Calculated properties

[hybrid DFT (HSE06)] beta-NaFeO2-type MgSiN₂: theoretical bandgap energy = 5.5 eV [experimental value: band gap = 5.6 eV (X-ray emission and absorption)]
[DFT (LDA)] In₂GaAlP₄ (Amm2): formation energy per atom = -0.4 eV atom⁻¹
[DFT (r2SCAN)] LaNiN (P4₂/mmc): V/N = 16 A^3/atom
[hybrid DFT (HSE06)] Ga₂AlIn₂As₅ (R3m), on the lattice of Ga2AlIn2Sb5: theoretical bandgap energy = 0.0 eV